Simulation summary

compound; symmetry; system; method; remark; result; observed
Ge2Te3; #1; -; HSE06; -; calculated smallest direct band-gap energy E_g,dir 1.74 eV; -
PtSi2; #58; -; r2SCAN; -; bulk elastic modulus 161 GPa; -
AlGa2CaON3; #156; -; r2SCAN; -; net spin moment 0.00 μB per atom; -
BaW6Br3Cl11; P31c; -; r2SCAN; -; bulk elastic modulus 13 GPa; -
AlYCa3GeTe2O14; #12; -; G0W0 with spin-orbit coupling; -; calculated energy band gap 4.42 eV; -
HgPd; #194; -; r2SCAN; -; "mean linear thermal expansion coefficient at 300 K within the full quasi-harmonic approximation (r2SCAN) 26.4 ppm/K; fraction of the positive contribution to thermal expansion canceled by modes with negative Grüneisen parameters at 300 K (r2SCAN) 0.00 %; r²SCAN coefficient of thermal expansion along the direction of lowest expansion at 300 K 4.2 ppm/K; r2SCAN linear thermal expansion coefficient (LTEC) along the direction of maximum expansion at 300 K 28.9 ppm/K"; -
Sn2PdTl2Cs2Te9; #132; -; r2SCAN+rVV10; -; "cutoff MFP giving half of the total lattice thermal conductivity at 300 K by the BTE with the r2SCAN meta-GGA 3.7 nm; four-phonon contribution to the total scattering rate of heat-carrying phonons at 300 K (BTE, r2SCAN) 25.7 %"; -
ordered Hf0.5Ti0.5O2; #2; -; r2SCAN+rVV10; -; net spin moment 0.00 μB per atom; -
Bi3Na; #65; -; r2SCAN, for the best-conducting or the mean polarisation; above a zero of ε1 at 0.42 eV that is too damped to count; lowest plasmon energy for the most conductive or the average polarisation 12.30 eV; -
Be2W5Si; #140; -; r2SCAN; -; bulk elastic modulus 286 GPa; -
K5O2Br3; #123; -; r2SCAN+rVV10; -; net spin moment 0.00 μB per atom; -
Cd3Li2Cl8; #12; -; r2SCAN; -; net spin moment 0.00 μB per atom; -
HfPt3O8; #10; -; r2SCAN; -; net spin moment 0.00 μB per atom; -
Pd4S (tetrapalladium sulfide); #114; -; r2SCAN; -; formation energy per atom -0.22 eV/atom; formation enthalpy = -67 kJ/mol (298 K)
YGdC4; #65; -; r2SCAN; -; volume 14.3 Å³/atom; -
zircon-type scandium phosphate; #141; temperature: 300; HSE06; -; lattice part of the thermal conductivity parallel to c at 300 K (Boltzmann transport theory, HSE06 hybrid DFT) 19.77 W/(m·K); -
TaHgSe2; #187; (0001) surface plane; r2SCAN+rVV10; perhaps lowered by a distortion; surface formation energy 0.24 J m⁻²; -
Rh4ZrSc3SbTe3; #111; gap: G0W0, wavelength: 365, period: 100, width: 30, height: 150; r2SCAN with the gap of G0W0 from r2SCAN, with independent particles; -; "film refractive index at 365 nm 3.40; imaginary part of the film's refractive index at 365 nm 2.29"; -
Nb2O3F3; #199; -; r2SCAN; -; "√⟨v_F²⟩ 3.97 10⁵ m/s; intraband plasma frequency for a-axis polarisation 2.24 eV; plasma energy along the b direction 2.24 eV; plasma frequency ω_p along c 2.24 eV"; -
AlSc3H; #221; (111) surface plane; r2SCAN; -; surface formation energy 1.17 J m⁻²; -
BiY3OF10; #6; -; r2SCAN; -; volume 13.0 Å³/atom; -
RuW2Te4; P-1; (001) surface; r2SCAN+rVV10; -; surface formation energy 0.40 J m⁻²; -
Sr4PtAs2; I-42d; -; r2SCAN+rVV10; -; formation energy per atom -1.19 eV/atom; -
Cs2TiSnW2O8(AsO4)2; Pm; (101) surface; r2SCAN; -; surface formation energy 0.42 J m⁻²; -
Tl2NiMnO6; R3; -; r2SCAN+U; -; "modulus of rigidity 72 GPa; Young's modulus 186 GPa"; -
ThLa3O5N; #164; -; HSE06, of the electrons alone, at long wavelengths; -; "optical anisotropy Δn 0.010; RI 2.163"; -
Sn6V6Ho; #191; -; r2SCAN; -; bulk elastic modulus 129 GPa; -
V4Ba6SeS15; #9; -; Boltzmann equation in r2SCAN; -; "relative coherence contribution to the lattice thermal conductivity at 300 K (r2SCAN) 63 %; max-to-min anisotropy ratio of the phonon thermal conductivity at 300 K from r²SCAN BTE calculations 1.14; r2SCAN BTE phonon thermal conductivity κ_ph in the direction of poorest heat conduction at 300 K 0.29 W/(m·K); r2SCAN average phonon linewidth-to-frequency ratio at 300 K 4.4 %; mean κ_lat at T = 300 K obtained by solving the phonon Boltzmann equation with r2SCAN force constants 0.31 W/(m·K)"; -
ReTa; #221; -; r2SCAN+rVV10; -; net spin moment 0.00 μB per atom; -
PtGeO4; I41md; -; HSE06; -; calculated energy band gap 2.78 eV; -
kagome Sn2Fe3; #166; (02-21) surface plane; r2SCAN; perhaps lowered by a distortion; surface formation energy 1.15 J m⁻²; -
NiZnO3; #148; -; r2SCAN+U; -; formation energy per atom -1.12 eV/atom; -